Q: What does transition-state theory on r2SCAN+rVV10 give for the reaction C2F3O2* + H2O → CF3COOH + OH* at a full inhibitor layer of CF3COOH (bound by CF3COOH + NH2* → C2O2F3* + NH3; 3.4 per nm²) on amorphous Si3N4 with 4.3×10¹⁴ cm⁻² NH2 and 4.3×10¹⁴ cm⁻² NH (1.16 nm² cell, gas at 10 Pa) (remark: this method missed its lab check on layers' densities and losses; a higher saddle may lie on the way; its edge-sharing tetrahedra may be unusually reactive; one patch of a glass that a learned potential made; the slab has a lower form)?
A: The Arrhenius activation energy of the reaction from the adsorbed state (250 °C) is 0.60 eV, the log10 of the prefactor of the reaction from the adsorbed state in s⁻¹ (250 °C) is 10.8, the log10 of the rate constant of the reaction from the adsorbed state in s⁻¹ (250 °C) is 5.0, the log10 of the reverse rate constant in s⁻¹ (250 °C) is 3.4 and the log10 of the reaction probability per collision (250 °C) is -5.3.

Task: estimate the RPBE result for nitrogen interstitial at an edge dislocation with Burgers vector b = 1/2⟨110⟩ in Ni (Fm-3m) (Burgers vector 1/2⟨110⟩, line along ⟨112⟩, glide plane (111), one defect per 8.7 Å of line) (remark: the same calculation in r2SCAN missed its lab check).
Answer: binding energy to the dislocation (positive if they attract) 0.52 eV

Task: estimate the DFT-r2SCAN result for O interstitial in amorphous Ga-Zn-O (Ga:Zn = 1:1) (at a site where it rests at charge 0 as a peroxide ion, with O bonded to Ga at 1.91 Å, Zn at 2.00 Å, and O bonded to Ga at 1.89 Å, Zn at 2.32 Å) (remark: a learned potential made the glass; not checked against measurements, and a related check on crystals missed; one site in one model).
Answer: transition level above valence band (0/-2) 0.45 eV

Q: What does RPBE give for N at the Σ13(431)[-111] symmetric tilt GB in bcc Mo (0.99 solute atoms per nm²) (remark: the same calculation in r2SCAN missed its lab check)?
A: The segregation energy from its most stable site in bulk Mo (negative if bound) (most stable site) is -1.50 eV.

Task: estimate the DFT-r2SCAN result for an O atom (bonded to 1 In, 1 Ga and 1 Zn; 2.89 Å from the defect) at an O vacancy (charge 0; the missing O was bonded to 2 Ga and 1 Zn; nearest metals Ga at 1.4 Å, Ga at 1.6 Å, Zn at 1.7 Å, Ga at 3.1 Å and Ga at 3.5 Å) in a-In–Ga–Zn–O with cation ratio In:Ga:Zn = 1:1:4 (remark: such values missed their lab check; a learned potential made the glass; the sign means little, as η is near 1).
Answer: quadrupole coupling C_Q of ¹⁷O -3.25 MHz and field-gradient asymmetry η 0.90

Q: What does ωB97M-V/C-PCM//B3LYP-D4 give for the hydrolytic cleavage of the Si–H bond in Si(SiH3)2(OH)-H (a cluster representing silicon) in liquid water (3 further explicit waters, in pure water, associative path) (remark: this method missed its lab check)?
A: The Gibbs energy of the reactant complex relative to the separated reactants (25 °C) is 14.0 kJ/mol, the Gibbs energy of the intermediate relative to the separated reactants (adduct, 25 °C) is 100.2 kJ/mol, the Gibbs energy of the second transition state relative to the separated reactants (Si-H breaks and H transfer, 25 °C) is 109.0 kJ/mol and the Gibbs energy of the product complex relative to the separated reactants (25 °C) is -60.9 kJ/mol.

Q: What does ωB97M-V//ωB97X-D3(BJ) give for the gas-phase fragmentation of TaO(NH2)⁺ to O⁺ and neutral Ta(NH2) (remark: not checked against measurements)?
A: The dissociation energy at 0 K is 14.37 eV.

Task: estimate the RPBE result for O at a vacancy trap site in Co (Fm-3m) (ferromagnetic, O next to 5 Co) (remark: rough, from a coarse k-mesh).
Answer: relaxation volume 3.7 Å³

Q: What does scalar-relativistic LDA give for an isolated pair of neutral P and Co atoms (lowest electronic state found, head-on collision, by centre-of-mass energy) (remark: not checked against measurements)?
A: The distance of closest approach (at 1000 eV) is 0.4614 Å and the distance of closest approach (at 3000 eV) is 0.3076 Å.

Q: What does r2SCAN+rVV10 give for a free-standing (-201) nanosheet of β-Ga2O3 (C2/m) containing 6 layers of cations (indexed on a 12.2 × 3.0 × 5.8 Å cell, 2×1 cell, with 4 H2O taken up on each face per 45 Å² cell) (remark: not checked against measurements)?
A: The change from the bulk in the spacing between cation layers 1 and 2 (counted from the surface, mean of both faces) is 2.2 %, the change from the bulk in the spacing between cation layers 2 and 3 (counted from the surface, mean of both faces) is -1.0 % and the change from the bulk in the spacing between cation layers 3 and 4 (counted from the surface, mean of both faces) is 0.9 %.

Q: What does DFT-r2SCAN give for an O atom (bonded to 2 Ga; 3.87 Å from the defect) at an O vacancy holding one H (charge +1; as H on metal; the missing O was bonded to 1 In, 1 Ga and 1 Zn; nearest metals Ga at 2.0 Å, In at 2.1 Å, Zn at 2.7 Å, In at 3.1 Å and Ga at 3.4 Å) in InGaZnO4 (amorphous, quench rate = 270 K/ps) (remark: such values missed their lab check; a learned potential made the glass)?
A: The quadrupole coupling C_Q of ¹⁷O is -5.55 MHz and the field-gradient asymmetry η is 0.84.

Q: What does DFT-r2SCAN give for an O atom (bonded to 3 In and 1 Zn; 3.02 Å from the defect) at an O vacancy (charge +2; the missing O was bonded to 3 In; nearest metals In at 2.1 Å, In at 2.4 Å, In at 2.5 Å, Ga at 3.1 Å and Zn at 3.5 Å) in a-In–Ga–Zn–O with cation ratio In:Ga:Zn = 5:1:3 (remark: such values missed their lab check; a learned potential made the glass)?
A: The quadrupole coupling C_Q of ¹⁷O is 3.82 MHz and the field-gradient asymmetry η is 0.23.

Q: What does optB88-vdW//rev-vdW-DF2 give for Br loss from SiBrCl3* to give SiCl3* and Br* on the Si-terminated (210) facet of TiSi (axis convention b < c < a) (remark: the same calculation in rev-vdW-DF2 missed its lab check)?
A: The activation barrier from the adsorbed reactant is 0.29 eV and the energy of the transition state relative to the gas-phase reactant is -0.47 eV.

Task: estimate the ωB97M(2)//PBE0-D3(BJ) result for the gas-phase reaction NbCl4(NH2) → NbCl4 + NH2 (remark: not checked against measurements).
Answer: bond dissociation enthalpy at 298 K 286.7 kJ/mol

Q: What does RPBE//rev-vdW-DF2 give for the cyclic surface species cyclo[CH2CH2CH2CH2CH2CH2CHCH] on the mixed aluminum/iridium-terminated IrAl(110) face (remark: the same calculation in rev-vdW-DF2 missed its lab check)?
A: The adsorption energy (negative if bound) is -0.38 eV and the formation energy (against CH4(g) and H2(g)) is 7.69 eV.

Q: What does ωB97X-D3(BJ) give for the transition state of the gas-phase silylation Al(CH3)2Cl + Si2H6 → Al(SiH3)(CH3)Cl + SiH3CH3 (singlet path)?
A: The Si-C distance (forming bond) is 2.21 Å and the Si-C Mayer bond order (forming bond) is 0.55.